Simulation summary

Within RPBE, Cu segregated to the Σ11 (113)[1-10] symmetric tilt GB in face-centred cubic Al (GB solute coverage = 1.08 atoms nm⁻²) (remark: the same calculation in r2SCAN missed its lab check) is found to have a strongest-binding-site segregation energy, relative to the most stable site in bulk Al (negative if bound) of -0.05 eV.